First-principles data

Compound & Symmetry & System & Theory & Remark & Result \\
\hline
wurtzite GaN & P63mc & interstitial Mo, net spin 0 μB at charge +4 and 1 μB at charge +3, in a metastable form at charge +3 & HSE & such values missed their lab check & emission linewidth at 0 K for electron capture by the +4 charge state 0.45 eV \\
reaction Ru(EtCp)(dmpd)* → Ru(EtCp)* + dmpd* on Ru(0001) precovered with 1.3 (EtCp) per nm² & - & 1.59 nm² cell, dmpd: 2,4-dimethylpentadienyl & RPBE//rev-vdW-DF2 & only an estimate, as no saddle converged; the reactant is unbound in this method, so this means little & E$_{TS}$ − E$_{IS}$, with the adsorbed reactant as initial state 2.51 eV \\
gas-phase dissociative ionization e⁻ + CoCp(C2H4) → Co(C2H4) + Cp⁺ + 2 e⁻ & - & - & ωB97M-V//ωB97X-D3(BJ) & not checked against measurements; a ground state's spin is unsure; spin-contaminated & thermodynamic threshold (T = 0 K) 12.28 eV \\
BaCu2P4 & Fddd & r2SCAN structure, axes a < b < c & LAK + Boltzmann transport with a constant mean free path & the same calculation in r2SCAN missed its lab check & ordinary R$_{H}$ at 295 K (H ∥ a, low-field limit, negative if electron-like) -22.7 ×10⁻¹⁰ m³/C; ordinary Hall effect (OHE) coefficient in a weak b-axis magnetic field at 295 K (negative for electrons) 24.6 ×10⁻¹⁰ m³/C; ordinary weak-field Hall coefficient at 295 K with the field along the c axis (negative for electron-like carriers) -4.84 ×10⁻¹⁰ m³/C; direction-averaged ordinary low-field Hall coefficient R$_{H}$ at 295 K (negative for electrons) -0.985 ×10⁻¹⁰ m³/C \\
gaseous MgCp2(thf) & - & thf: tetrahydrofuran & PBE0-D3(BJ) & - & dipole moment 5.86 D; highest occupied molecular orbital eigenvalue, ε$_{HOMO}$ -5.53 eV; calculated E$_{gap}$ (HOMO-LUMO) 5.02 eV; ZPE 750.2 kJ/mol; standard molar entropy at 298 K 536 J/(mol K); harmonic vibrational frequency of the most intense IR band 781 cm^-1 \\
CuAl & C2/m & stoichiometric composition, β = 125° & RPBE + transition-state theory with r2SCAN vibrations & the same calculation in r2SCAN missed its lab check on diffusion in compounds; leaves out a mechanism that could be faster; a lower path may exist & Arrhenius activation energy of the b-axis net-transport diffusion coefficient (not the tracer one) of Al at 300 °C 1.51 eV; log10 of the mass-transport (non-tracer) diffusion coefficient of Al along the b axis in cm²/s at 100 °C -21.4; log10 of the mass-transport (non-tracer) diffusion coefficient of Al along the b axis in cm²/s at 300 °C -14.3; log10 of the mass-transport (non-tracer) diffusion coefficient of Al along the b axis in cm²/s at 400 °C -12.3 \\
Ga(NMe2)3 adsorbed on bare bixbyite In2O3(111) & - & coverage 0.56 per nm², intact & rev-vdW-DF2//r2SCAN+rVV10 & not checked against measurements; the gap nearly closes, so it's sensitive to the cell and method; counts from the monomer, though the vapour can be largely dimers & adsorbate binding energy E$_{b}$ (more negative = stronger binding) -2.95 eV \\
two-atom system of uncharged Ti and Sb in free space & - & classical trajectories on the repulsive branch of the lowest potential curve found, Sb impinging on stationary Ti, laboratory impact energy & scalar-relativistic r2SCAN & not checked against measurements & elastic stopping cross section at 354 eV 671 eV Å²; elastic stopping cross section at 1063 eV 1220 eV Å²; elastic stopping cross section at 3544 eV 2080 eV Å²; elastic stopping cross section at 10631 eV 3200 eV Å² \\
the gas-phase dissociative ionization e⁻ + RuF2(NH2) → RuF2 + NH2⁺ + 2 e⁻ & - & - & CCSD(T)//ωB97X-D3(BJ) & not checked against measurements; a ground state's spin is unsure & thermodynamic threshold (T = 0 K) 13.18 eV \\
monoclinic gallium oxide & - & Fe atom occupying a Ga lattice site, charge 0, spin 5/2, on the Ga site with 6 O at a mean 2.00 Å, about Cs symmetry, nucleus: Ga with 4 O at 1.83 to 1.86 Å, 3.3 Å from the atom with the most spin, mean of 2 alike & DD-PBE0 on HSE06 geometries & the isotropic part lacks core polarization & gallium-69 contact hyperfine constant 4.88 MHz; ⁶⁹Ga anisotropic hyperfine parameter b (A∥ = a + 2b) 0.73 MHz \\
body-centered cubic molybdenum & - & diffusion of Mo-site Pt via Mo vacancies, path: the lowest for long-range travel & RPBE & a rival form or path lies close; the same calculation in PBEsol missed its lab check & lowest principal value of the elastic dipole difference, saddle point minus orientation-averaged ground state (positive = expansive) -3.2 eV; intermediate principal value of the saddle-point elastic dipole tensor relative to the orientation-averaged ground state (positive = expansive) 0.9 eV; maximum eigenvalue of the elastic dipole difference P$_{saddle}$ − ⟨P$_{gs}$⟩, with ⟨ ⟩ the average over orientations (positive = expansive) 4.7 eV \\
aqueous [Co(C2H4NO2)(H2O)4]⁺ & - & octahedral, quartet, ligand bound by 1 O on N and 1 carbonyl O, protonated at amide N; ligand, in any protonation state: acetohydroxamate & ωB97M-V/SMD//B3LYP-D4 with no outer waters & - & Wiberg bond order from Co to the ligand's O on N 0.27; Wiberg bond order from Co to the ligand's carbonyl O 0.18; minimum cobalt–water Wiberg bond index 0.14; max. WBI(Co–OH2) 0.15 \\